Computed values

According to r2SCAN, Sc2IrAl3 (P63/mmc) has a bulk modulus K of 130 GPa. According to r2SCAN+U, A-site-ordered perovskite Mn4Cu3PrO12 has a bulk modulus K of 214 GPa.